DFT results

compound, system, theory, remark, "estimated residual outward kinetic energy of I after escape, for a recoil energy of 3.271 eV [eV]", "estimated residual outward kinetic energy of I after escape, for a recoil energy of 4.273 eV [eV]"
"initially bare Cu(111), then modified (added I: 6.1 per nm²)", "recoil ejection of I from the surface, kick along the outward normal to the I atom, which has 3 I-Cu bonds to the surface and is outermost, 0.66 nm² cell at 0 K", r²SCAN molecular dynamics, not checked against measurements, 0.22, 1.22